DFT results

[DFT-r2SCAN] BaYSn in P4/nmm: computed band gap E_g = 0.0 eV
[DFT-HSE06] Li₃BiO₄ in P4₂/mnm: computed band gap E_g = 2.7 eV
[DFT-HSE06] BaCaF₅ in Pmmm: computed band gap E_g = 0.0 eV
[DFT-HSE06] Na₈Bi₂Te in Immm: computed band gap E_g = 0.4 eV